Calculated properties

compound; symmetry; functional; result
TiSiN2O; Cc, #9; GGA-PBE; average bond length from Ti to its 4 closest atoms 1.898 Å
HfTiSi6O16; C2, #5; GGA-PBEsol; "average bond length from Ti to its 4 closest atoms 1.800 Å; average bond length from Hf to its 4 closest atoms 1.934 Å"
TiGeSi2N4O2; P1, #1; GGA-PBE; average bond length from Ti to its 4 closest atoms 1.889 Å
SnTi2O6; C2, #5; GGA-PBE; average bond length from Ti to its 4 closest atoms 1.823 Å